Calculations on Mg2Pd4SnSb in R-3m, No. 166 with DFT-r2SCAN yield a permittivity at 633 nm (ε1) of -0.20 and a permittivity at 633 nm (ε2) of 3.5.

With DFT-r2SCAN, we obtain for Zr3Ni4Ge4 in Immm, No. 71 a permittivity at 633 nm (ε1) of 5.8 and a permittivity at 633 nm (ε2) of 20.

Calculations on Mg5InGa2 in Imm2, No. 44 with DFT-r2SCAN yield a permittivity at 633 nm (ε1) of -29 and a permittivity at 633 nm (ε2) of 27.

Calculations on Sr2Pd3AuSi4 in P-4m2, No. 115 with DFT-r2SCAN yield a permittivity at 633 nm (ε1) of -7.3 and a permittivity at 633 nm (ε2) of 10.